Calculations on N_O in amorphous In-Ga oxide (In:Ga = 1:1) (at an O site originally bonded to Ga at 1.84 Å, Ga at 1.86 Å, In at 2.08 Å) with DD-PBE0 (remark: a learned potential made the glass; not checked against measurements, and a related check on crystals missed; one site in one model) yield a (+1/-1) CTL below the CBM of 0.83 eV and a (+1/-1) CTL above the VBM of 2.74 eV.
Calculations on the Co–Pd pair (neutral atoms, isolated) (lowest electronic state found, head-on collision, by centre-of-mass energy) with scalar-relativistic PBE0 (remark: not checked against measurements) yield an internuclear separation at closest approach for E = 1 eV of 1.781 angstrom, an internuclear separation at closest approach for E = 3 eV of 1.681 angstrom, an internuclear separation at closest approach for E = 10 eV of 1.501 angstrom, an internuclear separation at closest approach for E = 30 eV of 1.289 angstrom, an internuclear separation at closest approach for E = 100 eV of 1.037 angstrom and an internuclear separation at closest approach for E = 300 eV of 0.813 angstrom.
Calculations on the Be–Pb pair (neutral atoms, isolated) (lowest electronic state found, head-on collision, by centre-of-mass energy) with scalar-relativistic ωB97M-V (remark: not checked against measurements; lacks spin-orbit coupling, which matters here) yield an internuclear separation at closest approach for E = 1 eV of 1.843 angstrom, an internuclear separation at closest approach for E = 3 eV of 1.685 angstrom, an internuclear separation at closest approach for E = 10 eV of 1.426 angstrom, an internuclear separation at closest approach for E = 30 eV of 1.140 angstrom and an internuclear separation at closest approach for E = 100 eV of 0.850 angstrom.
Calculations on the gas-phase reaction SiH3(NSi2H6) + HF → SiH2F(NSi2H6) + H2 (NSi2H6: disilylamido) with ωB97M-V//PBE0-D3(BJ) (remark: not checked against measurements; the barrier from the reactants' complex may be much higher) yield a single-step enthalpy barrier at 298 K from separated reactants of 103.7 kJ mol⁻¹, a one-step free-energy barrier at T = 298 K and p = 1 bar, measured from the isolated reactants of 146 kJ mol⁻¹, a one-step free-energy barrier at T = 500 K and p = 1 bar, measured from the isolated reactants of 174 kJ mol⁻¹ and a one-step free-energy barrier at T = 700 K and p = 1 bar, measured from the isolated reactants of 203 kJ mol⁻¹.
Calculations on Ir substituting for Cu in amorphous Cu50Ta50 (mean over sites) with DFT-r2SCAN (remark: not checked against measurements; a learned potential made the glass; only 2 sites gave a value; sites were chosen for an easy hop of the host's atom) yield a solute–vacancy binding energy for an adjacent Cu vacancy (positive = attraction) of 0.09 eV and an Em into a neighbouring V_Cu of 1.00 eV.
Calculations on tetragonal (P42/nmc) HfO2 doped with 6.25 at.% Sn (cation basis) (stress-free, one quasi-random Hf30Sn2O64 cell) with DFT (LDA) (remark: not checked against measurements) yield an orientationally averaged ε∞ of 5.21.
Calculations on Hf0.5Zr0.5O2:Ti (Pca2₁, Ti on 6.25% of cation sites) ((111) film at -1% biaxial strain, one quasi-random Hf15Zr15Ti2O64 cell) with r2SCAN+rVV10 (remark: not checked against measurements) yield a mean static relative permittivity at constant strain of 23.9, a κ along the surface normal of the film (static, fixed strain) of 24.7, an orientationally averaged ε∞ of 5.03, an εa at fixed strain (static, long axis) of 21.0, an ε22^S (static) of 25.9 and a polar-axis (c) static dielectric constant, strain-clamped of 25.0.
With r2SCAN ΔSCF on HSE06 geometries, we obtain for an O atom (bonded to 2 Zr at 2.02 to 2.23 Å and 1 Hf at 2.11 Å; 3.0 Å from the defect's centre; 1.8 Å into the orthorhombic Hf0.5Zr0.5O2 from the interface) at an O vacancy (charge 0; 0.3 Å into the orthorhombic Hf0.5Zr0.5O2 from the interface) in a stack of orthorhombic Hf0.5Zr0.5O2(100)/amorphous SiO2 stack (remark: atoms' shifts narrowly missed their lab check; one small model of the interface; the alloy is an ordered stand-in) a core-level O 1s binding-energy shift (relative to the mean line inside the orthorhombic Hf0.5Zr0.5O2 without the defect) of -0.09 eV.
With harmonic transition-state theory on r2SCAN+rVV10//rev-vdW-DF2, we obtain for the reaction of adsorbed HI with adsorbed O to give adsorbed OH and adsorbed I on the Si-terminated (110) surface of Mo3Si (remark: the same calculation in rev-vdW-DF2 missed its lab check on barriers) a log10 of the site-normalized forward rate constant in s⁻¹ at unit coverages, 200 °C of 13.0, a log10 of the site-normalized forward rate constant in s⁻¹ at unit coverages, 300 °C of 13.1, a log10 of the site-normalized forward rate constant in s⁻¹ at unit coverages, 400 °C of 13.0 and a log10 of the reverse rate constant in s⁻¹ at 300 °C, per site at unit coverages of 3.6.
Calculations on an O atom (bonded to 1 In and 3 Zn; 2.62 Å from the defect) at an O vacancy (charge 0; the missing O was bonded to 1 In and 3 Zn; nearest metals Zn at 1.6 Å, Zn at 1.7 Å, In at 2.2 Å, Zn at 2.6 Å and Zn at 3.1 Å) in amorphous In-Zn-O with In:Zn = 1:5 with DFT-r2SCAN (remark: such values missed their lab check; a learned potential made the glass) yield a ¹⁷O quadrupole coupling constant (C_Q) of -2.63 MHz and an asymmetry ηQ of the quadrupole coupling tensor of 0.66.
Calculations on Cd-substituted wurtzite ZnO (33.3% cation-site substitution) (stress-free, one quasi-random Zn32Cd16O48 cell, single domain) with r2SCAN+rVV10 (remark: not checked against measurements) yield a stiffness matrix element C11 of 178 GPa, a stiffness matrix element C12 of 122 GPa, a stiffness matrix element C13 of 111 GPa, a stiffness matrix element C33 of 174 GPa and a stiffness matrix element C44 of 28 GPa.
Calculations on a freestanding [0001]-oriented nanowire, 0.59 nm in diameter, of MoP (molybdenum monophosphide) (space group P-6m2) (6 atoms per repeat, as Mo3P3) with PBEsol on rescaled r2SCAN geometries (remark: not checked against measurements) yield an energy per atom relative to the bulk crystal at 0 K of 1.250 eV per atom and a (E − E_bulk)/A at 0 K (A the nominal surface area) of 2.07 J/m².
Calculations on dissociation of adsorbed SiClCH2CHCH2 into SiCH2CHCH2* and Cl* on Si-terminated NiSi2(111) with r2SCAN+rVV10//rev-vdW-DF2 (remark: the same calculation in rev-vdW-DF2 missed its lab check) yield a barrier height from the adsorbed reactant to the transition state of 0.69 eV.
With B2GP-PLYP-D3(BJ)//ωB97X-D3(BJ), we obtain for gaseous CH2NH2 (name: aminomethyl radical) an IE_ad of 6.25 eV.
With rev-vdW-DF2, we obtain for CH3NH(a) → CH3N(a) + H(a) on the Co(0001) facet (remark: this method missed its lab check) a barrier height from the adsorbed reactant to the transition state of 0.53 eV.
With B2GP-PLYP-D3(BJ)//ωB97X-D3(BJ), we obtain for gaseous SnH3(CF3) (name: trihydrido(trifluoromethyl)tin) (remark: not checked against measurements) a vertical ionization energy of 11.29 eV, an IE_ad of 9.89 eV, an adiabatic EA of 0.19 eV and a VDE of the anion of 1.90 eV.
With ωB97M-V/C-PCM//B3LYP-D4, we obtain for the aqueous cleavage of the Ge-Si bond of Ge(SiH3)(OH)2-SiH3 (a cluster model of SiGe) by HF (3 further explicit waters, etchant at 1 mol/L, associative path) (remark: this method missed its lab check; ωB97M-V's barriers for Ge and SiGe are far above those from measured etch rates) a Gibbs energy of activation at 25 °C taken as the largest increase from the reactants or any preceding minimum of 153.8 kJ mol⁻¹ and a log10 of the pseudo-first-order Eyring rate constant per bond in s⁻¹ at 25 °C and 1 mol/L etchant of -14.2.
Calculations on yttrium and gallium co-doped monoclinic ZrO2 (P21/c) on 6.25% and 6.25% of cation sites respectively, with 3.12% of O sites vacant for charge compensation (stress-free, one quasi-random Zr28Y2Ga2O62 cell) with DFT-r2SCAN (remark: not checked against measurements) yield a shortest pseudocubic lattice parameter of 5.183 angstrom, a length of the middle pseudocubic axis of 5.215 angstrom and a largest of the three pseudocubic cell lengths of 5.321 angstrom.
Calculations on a substrate-free ZrO2 film 6 cation layers thick, cut parallel to the (-111) plane of the monoclinic P21/c crystal (bare, doped with 2 Al for Zr and 1 O vacancy per 44 Å² cell, dopants in the middle layers) with r2SCAN on r2SCAN+rVV10 geometries (remark: not checked against measurements; the doped film is only metastable) yield an E_sol(Al) w.r.t. α-Al₂O₃ and monoclinic ZrO2 of 1.484 eV per Al and a size of the change in the vacuum-level discontinuity caused by doping of 0.05 eV.
With rev-vdW-DF2, we obtain for adsorbed CF3 on the NH-terminated TiN(111) surface, with NH groups occupying all of the next N positions (coverage 1.08 per nm², intact) (remark: not checked against measurements; an idealized termination; a bond of the surface opens) a binding energy to the surface (negative if bound) of -2.45 eV.
With ωB97M-V/SMD//B3LYP-D4, we obtain for the aqueous cleavage of the Si-H bond of SiH(SiH3)2-H (a cluster model of silicon) by F⁻ with NH4⁺ (3 further explicit waters, etchant at 1 mol/L, its parts already together, associative path) (remark: this method missed its lab check; the change with temperature is unreliable) a Gibbs energy of activation at 80 °C taken as the largest increase from the reactants or any preceding minimum of 109.1 kJ mol⁻¹ and a log10(k_Eyring/s⁻¹) per bond at 80 °C with 1 mol/L pre-associated etchant of -3.3.
Calculations on the gas-phase dissociation RhCl2Br⁻ → RhClBr⁻ + Cl with ωB97M-V//ωB97X-D3(BJ) (remark: not checked against measurements; a ground state's spin is unsure) yield an E_diss at 0 K of 2.78 eV.
With DFT-PBEsol, we obtain for monoclinic P21/c Hf0.5Zr0.5O2 with 12.5% cation-site Y doping and 3.12% of O sites vacant for charge compensation (stress-free, one quasi-random Hf14Zr14Y4O62 cell) a shortest pseudocubic lattice parameter of 5.160 angstrom, a length of the middle pseudocubic axis of 5.209 angstrom and a largest of the three pseudocubic cell lengths of 5.311 angstrom.
With PBE0-D3(BJ)//ωB97X-D3(BJ), we obtain for gaseous ZnMe(CH2Ph) (name: (benzyl)(methyl)zinc) a vertical ionization energy of 7.78 eV.